| compound | space group | system | functional | remark | result |
|---|---|---|---|---|---|
| amorphous In-Zn-O with In:Zn = 1:5 | - | O atom (bonded to 1 In and 3 Zn; 3.12 Å from the defect) (the higher in coupling of 2 such) at an O vacancy (charge 0; the missing O was bonded to 3 In; nearest metals In at 1.8 Å, In at 1.9 Å, In at 2.3 Å, Zn at 3.1 Å and Zn at 3.2 Å) | LAK on r²SCAN geometries | such values missed their lab check; a learned potential made the glass; the sign means little, as η is near 1 | ¹⁷O quadrupolar coupling constant C_Q 2.36 MHz |
| tetragonal (P42/nmc) Hf0.5Zr0.5O2 with Sc on 12.5% of the cation sites and Ta on 12.5% of the cation sites | - | stress-free, one quasi-random Hf12Zr12Sc4Ta4O64 cell | HSE06 on r²SCAN+rVV10 geometries | not checked against measurements | calculated VBM–CBM gap (counting any defect levels) 5.5 eV |
| tetragonal titanium trialuminide (TiAl3) | I4/mmm | Ga_Al defect, the lowest of the inequivalent sites | PBEsol on r²SCAN geometries | not checked against measurements | solution energy of Ga relative to bulk Ga and bulk Al -0.11 eV |
| a-In–Ga–Zn–O with cation ratio In:Ga:Zn = 2:2:1 | - | O atom (neighbours Ga at 1.86 Å (which has 4 O), Ga at 1.87 Å (4 O), In at 2.17 Å (6 O)), defect-free, quenched sample 8 | LAK ΔSCF on r²SCAN geometries | not checked against measurements; a learned potential made the glass | O 1s core-level shift (CLS) from the mean O binding energy in the pristine film 0.72 eV |
| Mo/N-terminated β-Mo2N(001) with adsorbed Mo(NH)I4 | - | - | RPBE//rev-vdW-DF2 | the same calculation in rev-vdW-DF2 missed its lab check; a pose with a barely broken bond is lower; close to its periodic image, so may depend on the cell's size; some starts fell apart, so it may be short-lived | formation energy relative to Mo(s), HI(g), NH3(g) and H2(g) -4.66 eV |
| electron-attachment-induced OH loss from gas-phase Nb(OH)2 giving Nb(OH)⁻ | - | - | r²SCAN-D4//ωB97X-D3(BJ) | not checked against measurements | 0 K thermochemical limit for the reaction 4.86 eV |
| surface reaction Al(CH3)3Cl* + RhCl2* ⟶ Al(CH3)2Cl* + Rh(CH3)Cl2* on the Al/Rh-terminated RhAl(110) slab | - | - | r²SCAN+rVV10//rev-vdW-DF2 | the same calculation in rev-vdW-DF2 missed its lab check; a pose with a barely broken bond is lower; the saddle is only one stage's, and another may be higher; DFT didn't follow the whole path | E_act vs. separately adsorbed reactants 0.80 eV |
| acid-promoted hydrolysis of the Ge–N linkage in Ge(OH)3-NHGe(OH)3, a molecular model of surface-oxidised germanium nitride, by H3O⁺ in the aqueous phase | - | 3 further explicit waters, etchant at 1 mol/L, associative path | r²SCAN-D4/SMD//B3LYP-D4 | this method missed its lab check; a lower path may exist | ΔG‡ at 25 °C (maximum rise in G from the reactants or any prior minimum) 27.3 kJ mol⁻¹; log10 of the pseudo-first-order Eyring rate constant per bond in s⁻¹ at 25 °C and 1 mol/L etchant 8.0 |
| reduced-density amorphous InGaZnO4 (ρ = 5.24 g cm⁻³) | - | O atom (bonded to 2 In and 2 Zn; 2.77 Å from the defect) at an O vacancy holding two H (charge 0; as two H on metals; the missing O was bonded to 2 In and 2 Zn; nearest metals Zn at 2.1 Å, In at 2.2 Å, Zn at 2.6 Å, In at 3.2 Å and Ga at 3.4 Å) | HSE06 on r²SCAN geometries | such values missed their lab check; a learned potential made the glass; includes a lasting rearrangement of the glass | ¹⁷O quadrupolar coupling constant C_Q 2.45 MHz |
| otherwise H-covered 4H-SiC(0001) with bilayer steps | - | reaction SiCl3CH3(g) → SiCl2CH3* + Cl* (dissociative adsorption) at two neighbouring atoms of a step's edge (bare C and bare C), 2.62 nm² cell | RPBE//r²SCAN+rVV10 | r2SCAN+rVV10 missed its lab check on barriers; a spin crossing wasn't calculated; the saddle may be that of another motion | activation energy from the adsorbed state 1.77 eV; ETS relative to separated reactants 2.01 eV; reverse reaction barrier 1.66 eV; energetic span δE, max(Ej − Ei) with state j after state i 2.01 eV |
| Si40O40N18C10H14 model of amorphous SiOCN with 11 at.% hydrogen | - | reaction Si-O + NH3 → Si-NH2 + H-O of one molecule with one Si-O bond, at one 1.62 Å bond picked as typical, with the attacked Si bonded to 3 O and 1 N, and the leaving O to 2 Si at an angle of 120° to the bond | r²SCAN+rVV10 | the glass is a bond-switching model | ZPVE contribution to the reactant-complex energy (w.r.t. the infinitely separated molecule and glass) 0.06 eV |
| Si(100)-(2×1):Cl with one Cl per dimer atom | - | etch step (*Si)2(*SiCl)Si• + CHF3(g) → (*Si)2(*SiCl)SiF + CHF2(g) (the dangling bond taking F from CHF3), 1.18 nm² cell | transition-state theory on HSE06-D3(BJ)//r²SCAN+rVV10 | this method missed its lab check on barriers; its electronic state is in doubt; semilocal DFT tends to lower or remove radicals' barriers | common logarithm of the rate in s⁻¹ per empty site for crossing the barrier from the gas at 1 Torr and 25 °C -14.6; common logarithm of the rate in s⁻¹ per empty site for crossing the barrier from the gas at 1 Torr and 250 °C -7.1; common logarithm of the rate in s⁻¹ per empty site for crossing the barrier from the gas at 1 Torr and 600 °C -2.8; log10(k/s⁻¹) for barrier crossing from the adsorbed state at 25 °C -6.5; log10(k/s⁻¹) for barrier crossing from the adsorbed state at 250 °C 1.8 |
| amorphous In-Zn oxide (In:Zn = 5:1) | - | In atom (neighbours O at 2.03, 2.09, 2.10, 2.13 and 2.32 Å; nearest metal In at 3.10 Å; 2.57 Å from the defect) at interstitial H (charge +1; as a hydroxyl; nearest metals In at 2.6 Å, In at 2.7 Å, In at 2.9 Å, In at 3.0 Å and In at 3.2 Å) | HSE06 ΔSCF on r²SCAN geometries | not checked against measurements; a learned potential made the glass; without the cell's charged background, about 0.2 eV higher per unit of positive charge | In 3d core-level shift (CLS) from the mean In binding energy in the pristine film 0.25 eV |
| formation of a rearranged CH2BrCH2⁺ ion via e⁻ + C2H5Br → CH2BrCH2⁺ + H + 2e⁻ in the gas phase | - | parent molecule: bromoethane | PBE0-D3(BJ)//ωB97X-D3(BJ) | - | 0 K thermochemical limit for the reaction 11.72 eV |
| interfacial W in the Mo(110)/N-TiN(111) coincidence interface (N-terminated TiN) | - | substituting on the most compressed Mo site, one solute atom per 0.98 nm², matched at 14:13 surface cells, rotated by 0.8°, TiN strained by 0.2% and -2.7% | DFT (r2SCAN) | not checked against measurements; an idealized interface, with no sites tried inside the TiN | segregation energy relative to a substitutional site in bulk Mo (negative = favorable segregation) 0.23 eV |
| gas-phase ion-pair formation e⁻ + RuEt → Ru⁻ + C2H5⁺ + e⁻ | - | - | ωB97M-V//ωB97X-D3(BJ) | not checked against measurements; a species has a lower, rearranged form; an atom's spin-orbit lowering may be too small | 0 K thermochemical limit for the reaction 9.19 eV |
| bare Ge(100), with buckled dimers (p(2×2)) | - | Cl atom (bonded to Ge of the surface) of reacted SiHCl3 (split into Cl2HSi (on Ge) and Cl (on Ge)), coverage 0.78 per nm² | r²SCAN on r²SCAN+rVV10 geometries | other products may be lower | net Bader charge of the chlorine atom in the ground state -0.57 e; Bader charge on Cl in the core-hole state, including the charge of the hole 0.07 e; gain in QTAIM electron population of the adsorbate due to the core hole (exaggerates the charge transfer) 0.29 |
| the transition state of the gas-phase protolysis MoO2I2 + N2H4 → MoO2(NH2NH)I + HI | - | singlet path, step 2 of 2 | ωB97X-D3(BJ) | - | r_Mo–I (bond cleaved in the reaction) 4.44 angstrom; MBO(Mo–I) for the bond broken during the reaction 0.00; r_H–N (bond cleaved in the reaction) 1.44 angstrom; MBO(H–N) for the bond broken during the reaction 0.23; d(Mo–N) for the bond formed by the reaction 2.05 angstrom; bond order (Mayer) of the Mo–N bond formed on going from reactants to products 1.21 |
| amorphous Al2O3 with 7.2×10¹⁴ OH/cm² | - | Mo(CO)6 adsorbed on a full inhibitor layer of methanesulfonic acid (bound by MeSO3H + OH* → CH3SO3* + H2O; 3.6 per nm²), less one molecule per cell,, 1.11 nm² cell | r²SCAN+rVV10 | one patch of a glass that a learned potential made; the slab has a lower form | shortest oxygen–aluminum distance, from the molecule to the surface 2.96 angstrom; Δz of the precursor's Mo from the undisturbed layer's top heavy atom, positive above it 0.6 angstrom; net charge of the adsorbed molecule by Bader charge analysis -0.03 e |
| the aqueous cleavage of the Ge-O bond of Ge(OH)2F-OSiH3 (a cluster model of SiGe's oxide) by HCl | - | 3 further explicit waters, etchant at 1 mol/L, its parts already together, associative path | ωB97M-V/SMD//B3LYP-D4 | this method missed its lab check | electronic energy ΔE of the product complex referenced to the free reactants -38.6 kJ mol⁻¹ |
| Mg at the coincidence interface of Cu(111) with two sheets of graphene | - | one solute atom per 0.66 nm², matched at 12:13 surface cells, rotated by 16.1°, graphene strained by -1.5% and -1.5% | rev-vdW-DF2 | the same calculation in r2SCAN missed its lab check; an idealized interface, with no sites tried inside the graphene | effect of solute on work of separation, per solute atom, Rice-Wang (positive = cohesion-enhancing, negative = embrittling), Cu-side fracture surface carrying the solute -0.07 eV |
| wurtzite AlN | P63mc | Mo on Al's site, charge +1, 2 unpaired electrons | DFT (r2SCAN) | - | off-centre shift of molybdenum relative to the lattice site 0.16 angstrom |
| amorphous Ga-Zn-O with Ga:Zn = 1:1 | - | O atom (bonded to 2 Ga and 1 Zn; 3.49 Å from the defect) at interstitial H (charge -1; as a hydroxyl; nearest metals Zn at 2.3 Å, Ga at 2.3 Å, Ga at 2.5 Å, Ga at 3.2 Å and Zn at 3.3 Å) | DFT (r2SCAN) | such values missed their lab check; a learned potential made the glass; it may ionize in a larger cell; metals trap two of the electrons, and in HSE06 such forms are almost never as stable as charge +1; includes a lasting rearrangement of the glass | ¹⁷O quadrupolar coupling constant C_Q 4.95 MHz; asymmetry parameter η of the electric field gradient tensor 0.41 |
| reaction of Si(NH2)3(N(SiH3)2) with NH3 in water to yield Si(NH2)4 and SiH3(NHSiH3) | - | undissociated molecules at 1 mol/L in pure water, no explicit solvent | r²SCAN-D4/SMD//B3LYP-D4 | checked against only a few measurements | change in Gibbs energy on reaction at 25 °C 10.6 kJ mol⁻¹ |
| cubic ceria (CeO2) | Fm-3m | (111) facet, fluorite-type structure, 15.7 Å slab, relaxed in the 1×1 cell, cut between atomic planes 1.57 Å apart, with O outermost on both sides, for the Ce atom 0.76 Å below the outermost atom | DFT (r2SCAN) | - | outward relaxation relative to the bulk-terminated position -0.02 angstrom; in-plane displacement from the bulk position 0.00 angstrom; net Bader charge 2.37 e; closest Ce-O contact 2.317 angstrom |
| gas-phase dissociative ionization e⁻ + HfCl(OEt) → HfCl + OEt⁺ (rearranged) + 2 e⁻ | - | - | CCSD(T)//ωB97X-D3(BJ) | not checked against measurements; the spin-orbit correction may lower a closed shell slightly too much | 0 K thermochemical limit for the reaction 11.78 eV |
| HfF4(100) facet | - | reaction Hf(py)2* + 4 F* → Hf vacancy + HfF4(py)2(g) (py = pyridine) at a top Hf atom (originally bonded to 6 F), 1.52 nm² cell | HSE06-D3(BJ)//r²SCAN+rVV10 | not checked against measurements; a state may be metastable | E_des of the etch product 3.89 eV |
| transition state for formation of W(SiH3)F5 and HF from WF6 and SiH4 by homogeneous vapor-phase silylation | - | singlet path | ωB97X-D3(BJ) | - | magnitude of ν_imag 921 1/cm; W–H distance for the extra bond between the two reactants 2.01 angstrom; Mayer bond order of the additional W–H bond between the two reactants 0.18; q_Hirshfeld (first reactant fragment) -0.14 e |
| *W(C2H5)F5 + *H → *WF5 + *C2H6 on W(110) | - | - | harmonic transition-state theory on RPBE//rev-vdW-DF2 | only an estimate, as no saddle converged; a reactant or product has no intact minimum | log10 kb (s⁻¹ per site, unit coverages) at 300 °C -4.0 |
| (0001) surface of β-Si3N4 with NH2 and NH coverages of 6.0 and 6.0 nm⁻² | - | N atom (in C4H14HfN3; bonded to 2 C and Hf; one of 2 alike) of the adsorbed product of the step N-Hf(NMe2)3* + NH3 → N-Hf(NH2)(NMe2)2* + HNMe2 (earlier: Hf(NMe2)4 binds at N-H and loses NMe2 as HNMe2), coverage 0.67 per nm² | r²SCAN ΔSCF on r²SCAN+rVV10 geometries | its lab check passed, but had no case like this; the product may have lower forms | N 1s XPS peak position on a binding-energy scale zeroed at the adsorbate-free surface's vacuum level and calibrated with one measured line 401.13 eV; N 1s binding energy shift relative to the substrate peak 0.71 eV; initial-state term of ΔEB(N 1s) relative to the substrate line 0.30 eV; final-state component of the N 1s CLS (referenced to the substrate line) 0.41 eV |
| reaction MoBr(CO)2⁺(g) → MoBr(CO)⁺(g) + CO(g) | - | - | ωB97M-V//ωB97X-D3(BJ) | not checked against measurements; a ground state's spin is unsure | fragmentation energy at 0 K 1.30 eV |
| wurtzite cadmium sulfide | P6_3mc | Ru_Cd defect | r²SCAN+rVV10 with HSE06 band edges | - | maximum stable charge state 2 e |